DFT results

Formula & Space group & System & Method & (V − V_0)/V_0 [%] \\
\hline
TaNb2Au6 & R-3m & at 4 GPa & DFT (r2SCAN) & -1.884 \\
tetragonal Be2SSe & I-42d, #122 & at p = 5 GPa & DFT (r2SCAN) & -4.993 \\
tetragonal LaAg2Al2 & I4/mmm, #139 & at p = 3 GPa & DFT (r2SCAN) & -3.403 \\
rutile-type ZrO2 & - & at p = 6 GPa & DFT (r2SCAN) & -2.663 \\